DFT results

[HISS] three-coordinate Al bonded to three Si atoms in place of a dangling-bond C near the boundary between SiO₂ and the ±(0001) faces of 4H-SiC, 0.9 Å inside 4H-SiC from interface 2, SiO₂/4H-SiC on the (0001̄) C face (remark: one site in one model; includes a wider rearrangement of the stack; its depth differs with its charge; a hybrid's energy for a metal is a doubtful reference; not checked against measurements): passivation reaction energy (negative if exothermic) exchanging atoms with fcc Al and graphite (Fermi level at mid-gap of 4H-SiC) = 3.26 eV